{"compound": "Bi2ClLuO4", "space_group": "P4/mmm", "method": "rev-vdW-DF2", "crystal density [g/cm^3]": 8.72, "signed distance to the hull of all other phases (positive above) [meV atom⁻¹]": -45}
{"compound": "RuTa4W3", "space_group": "Im-3m", "method": "r2SCAN meta-GGA", "magnetic moment per atom [μB/atom]": 0.00}
{"compound": "GaLa3O6", "space_group": "Cmc2_1", "method": "r2SCAN+rVV10", "piezoelectric d coefficient for hydrostatic loading [pC/N]": 1.5, "minimum principal piezoelectric strain coefficient for a field along the polar axis [pC/N]": -0.5, "max. piezoelectric shear coefficient d_shear [pC/N]": 5.3, "maximum thickness-shear mode (TSM) coupling k² [%]": 0.7}
{"compound": "Cu8Pd", "space_group": "I4/mmm", "method": "r2SCAN meta-GGA", "mean atomic volume [Å^3/atom]": 11.9}